First-principles data

Crystal & Space group & System & Functional & Energy of formation [eV per atom] \\
\hline
CdK$_{2}$SiS$_{4}$ & C2, monoclinic & - & r2SCAN+rVV10 & -1.15 \\
ZnBaOTe & P6$_{3}$mc, hexagonal & - & r²SCAN & -1.84 \\
PuCe$_{3}$O$_{8}$ & Cmmm, orthorhombic & - & r²SCAN & -3.68 \\
VTi$_{4}$C$_{5}$ & I4/mmm, tetragonal & - & r²SCAN & -0.89 \\
WTi$_{3}$C$_{4}$ & R$\bar{3}$m, rhombohedral & - & PBEsol & -0.71 \\
Al$_{2}$Ir$_{2}$Ac & P4/nmm, tetragonal & - & r²SCAN & -0.92 \\
UCoGe & Pnma & - & r²SCAN & -0.40 \\
Al$_{11}$Sr$_{8}$SbO$_{24}$Se$_{2}$ & P$\bar{4}$, tetragonal & - & HSE06 & -2.94 \\
W$_{2}$ScAuO$_{8}$ & P2/c, monoclinic & - & r²SCAN & -2.24 \\
Nb$_{4}$Zr$_{12}$C$_{15}$O & R3m, rhombohedral & no spin & r²SCAN & -1.06 \\
TaHfN$_{2}$ & Pbcm, orthorhombic & - & r²SCAN & -1.54 \\
SbAs$_{3}$Te$_{6}$ & Cm, monoclinic & - & r2SCANh & -0.01 \\
BiIn3Te2 & I4/mmm & - & r²SCAN & -0.27 \\
Al$_{3}$Co$_{5}$ & Cmmm, orthorhombic & - & PBEsol & -0.39 \\
NbTi$_{5}$O$_{12}$ & C2/m, monoclinic & - & r²SCAN & -3.23 \\
FeCuAg$_{2}$O$_{4}$ & P2/m, monoclinic & - & r2SCAN+U & -0.80 \\
Al$_{9}$Cu$_{2}$Sr & I4$_{1}$/amd, tetragonal & - & r²SCAN & -0.16 \\
InAsS$_{4}$ & I$\bar{4}$, tetragonal & - & HSEsol & -0.28 \\
Ti$_{16}$Bi$_{7}$LuO$_{44}$ & P1, triclinic & - & r2SCANh & -2.85 \\
Pt$_{5}$Mg$_{3}$ & Cmmm, orthorhombic & - & r2SCAN+rVV10 & -0.74 \\
Rh$_{2}$Pt$_{3}$Se$_{10}$ & C2/m, monoclinic & - & r2SCAN+rVV10 & -0.46 \\
Mo$_{4}$Ta & I4/mmm, tetragonal & - & r²SCAN & -0.12 \\
Y3Cu11 & Immm & - & r2SCAN+rVV10 & -0.17 \\
Rb3Na(O2)4 & I-42m & - & r2SCAN+rVV10 & -0.92 \\